Computed values

| Compound | System | Method | Remark | Result |
|---|---|---|---|---|
| gaseous Ga(C2H5)(OH)2 | - | ωB97X-D3(BJ) | - | permanent electric dipole moment (μ) 2.42 D |
| reaction Al(N(CH3)2)3* → Al(N(CH3)2)2* + N(CH3)2* on Al-terminated θ-CuAl2(001) precovered with 2.2 Me-amd per nm² | 1.83 nm² cell, Me-amd: N,N'-dimethylacetamidinate | optB88-vdW//rev-vdW-DF2 | the same calculation in rev-vdW-DF2 missed its lab check on clean surfaces' barriers; the layer has a lower arrangement that the search missed; the layer rearranges into a higher form than its reference, and a lower one may exist | ΔE$_{TS}$ relative to the clean surface (gas-phase reference for both) 0.98 eV |
| isolated W adatom on the single-layer Cu0.75W0.25/Cu(100) surface alloy | - | DFT-PBEsol | a lower site may have been missed; the adatom is metastable, as it's lower once it enters or rearranges the surface; the adatom is partly embedded, or the surface buckles under it; the added element's arrangement is assumed | d(ad–W), shortest, most stable site 2.26 Å; adatom height at the lowest-energy site, relative to the outermost atom of the clean surface 1.37 Å; q$_{Bader}$ at the most stable adsorption site 0.20 e; Hirshfeld spin moment (absolute value) of the adsorbed atom at its global-minimum adsorption site 0.00 Bohr magnetons |
| Mg adatom on bare InAs(110) | - | transition-state theory on HSE06//r2SCAN+rVV10 with r2SCAN+rVV10's prefactor | the same calculation in r2SCAN+rVV10 missed its lab check on barriers; the adatom is metastable, as it's lower once it enters or rearranges the surface | hop frequency per pathway in the easiest direction at 25 °C 2.6 s⁻¹; hop frequency per pathway in the easiest direction at 100 °C 780 s⁻¹; hop frequency per pathway in the easiest direction at 250 °C 520000 s⁻¹; hop frequency per pathway in the easiest direction at 400 °C 1.9e+07 s⁻¹ |
| β-Si$_{3}$N$_{4}$(0001) surface with 6.0 OH/nm² and 6.0 NH/nm² | ordered monolayer of the silanetriol C11H24O3Si (O-H* + R-Si(OH)3 → O-Si(OH)2R* + H2O, R = undec-10-enyl), surface density 4 molecules per nm², 2 in each cell | rev-vdW-DF2 | this kind of calculation missed its lab check; such tilts were far too large; the silanes aren't cross-linked | average tail tilt angle from the surface normal 22.5 deg |
| F⁻-mediated splitting of TaO(OH)$_{2}$-OTaO(OH)$_{2}$ (Ta$_{2}$O$_{5}$ model cluster) at its Ta–O bond under aqueous conditions | 4 extra explicit H2O, [etchant] = 1 M, incoming ligand coordinates to the metal first | PBE0-D3(BJ)/SMD//B3LYP-D4 | this method missed its lab check; the metal has fewer neighbors than in many solids, so may react far more easily than its film; the metal may hold too few waters; ωB97M-V's barriers on metals are below measured ones; forms with a further bridge, which can be much lower, were left out | effective activation Gibbs energy at 25 °C (maximum rise above the lowest preceding minimum, reactants included) 53.5 kJ/mol; log10 of the Eyring rate constant per bond (s⁻¹) at 25 °C and 1 M etchant 3.4 |
| adsorbate-free Ta (110) facet | Cl atom (bonded to 4 Ta of the surface) of reacted MoCl5 (split into Mo (on Ta) and 5 × Cl (on Ta)), θ = 0.81 nm⁻² | PBEsol ΔSCF on r2SCAN+rVV10 geometries | not checked against measurements; other products may be lower | Cl 2p3/2 binding energy shift relative to Cl bonded to H in gas-phase HCl (work function of the adsorbate-free surface added) -2.63 eV |
| H interstitial in amorphous In-Ga-Mg-O (In:Ga:Mg = 1:1:1) | mean over 4 sites with 1 In and 1 Mg nearby | DFT-HSE06 | a learned potential made the glass; probably too shallow; leaves out levels buried in the valence band | filled Kohn-Sham level of H relative to the conduction band minimum, charge -1 -2.53 eV |
| the aqueous cleavage of the Si-Ge bond of Si(GeH3)(SiH3)(OH)-GeH3 (a cluster model of SiGe) by HF2⁻ | 3 further explicit waters, etchant at 1 mol/L, associative path | r2SCAN-D4/SMD//B3LYP-D4 | this method missed its lab check; ωB97M-V's barriers for Ge and SiGe are far above those from measured etch rates | effective activation Gibbs energy at 25 °C (maximum rise above the lowest preceding minimum, reactants included) 55.9 kJ/mol; log10 of the Eyring rate constant per bond (s⁻¹) at 25 °C and 1 M etchant 3.0 |
| decomposition of SiH$_{3}$Cl* to SiH$_{2}$Cl* + H* over silicon-terminated TaSi$_{2}$(10$\bar{1}$2) with preadsorbed chlorine (9.2 atoms/nm²) | slab area 1.53 × 10⁻¹⁴ cm² per cell | harmonic transition-state theory on r2SCAN+rVV10//rev-vdW-DF2 | the same calculation in rev-vdW-DF2 missed its lab check on clean surfaces' barriers; the surface itself rearranges; the layer rearranges into a lower form than its reference; the layer has a lower arrangement that the search missed; the barrier may be too high, as the path starts above the reactants' lowest state; counts from the reactant's rearranged layer; the top may be too high, as its layer is in a higher form than the reactant's; may include a further rebuilding of the surface; the layer is metastable | log10(k$_{f}$/s⁻¹) at 200 °C -5.8; log10(k$_{f}$/s⁻¹) at 300 °C -2.8; log10(k$_{f}$/s⁻¹) at 400 °C -0.7 |
| amorphous InGaZnO_x (In/Ga/Zn molar ratio 1/1/2) | O atom (bonded to 2 In, 1 Ga and 1 Zn; to 1 In, 1 Ga and 1 Zn without the defect; 3.80 Å from the defect) at interstitial H (charge -1; as a hydroxyl; nearest metals Zn at 2.4 Å, In at 2.6 Å, In at 2.7 Å, Ga at 2.9 Å and Zn at 2.9 Å) | DFT-r2SCAN | not checked against measurements; a learned potential made the glass; it may ionize in a larger cell; metals trap two of the electrons, and in HSE06 such forms are almost never as stable as charge +1; includes a lasting rearrangement of the glass; without the cell's charged background, about 0.2 eV higher per unit of positive charge; with the core hole its sign may differ | O 1s binding energy shift in the initial-state approximation, relative to the O mean in the pristine film 0.01 eV; initial-state O 1s core-level shift (CLS) from the same atom's binding energy in the pristine structure 0.10 eV |
| transition state 3 of OH⁻/N(CH$_{3}$)$_{4}$⁺ attack on the Ge-Si bond of the SiGe model cluster Ge(OH)$_{3}$-SiH$_{3}$ in water | 3 further explicit waters, etchant at 1 mol/L, its parts already together, associative path; at this point: H transfer | B3LYP-D4/C-PCM | - | germanium–silicon separation along the bond to the leaving group 4.190 Å; absolute value of the imaginary frequency 989 1/cm |